Compound  Case  Theory  Remark  Only stable charge state within the gap of amorphous InGaZn₄O₇ [e]
an O vacancy near the interface of amorphous Al2O3 on amorphous InGaZn4O7  5.1 Å into the amorphous Al2O3 from interface 2, at a site bonded to 3 Al  DFT-r2SCAN  one site in one model; shallow levels aren't counted; a lower structure may be missing  2
V_O+H+F near the interface of amorphous HfO₂ on amorphous InGaZn₄O₇  at a depth of 0.6 Å in amorphous InGaZn₄O₇ from interface 1  TASK  one site in one model; shallow levels aren't counted  2